Computed values

Formula & Symmetry & Functional & Remark & top zone-centre optical mode [cm-1] \\
\hline
ordered NbOI$_{0.5}$Br$_{1.5}$ & P1, No. 1 & CHGNet 0.3.0+D3(BJ) (machine-learned potential) & without LO-TO splitting & 447 \\
NbLaGe & P4/nmm, No. 129 & PET-OMat-S (machine-learned potential) & without LO-TO splitting & 226 \\